{"compound": "Heusler ScPd2In", "space_group": "Fm-3m, #225", "method": "DFT (r2SCAN)", "plasma energy [eV]": 5.90, "rms band velocity at the Fermi level [×10⁵ m/s]": 6.97, "bulk resistivity × electron mean free path [×10⁻¹⁶ Ω m²]": 10.0}
{"compound": "BaSrMgF6", "space_group": "P-31c, #163", "method": "DFT (r2SCAN)", "EFG Vzz (F) [×10²¹ V/m²]": 2.33, "fluorine electric field gradient (EFG) asymmetry parameter": 0.52}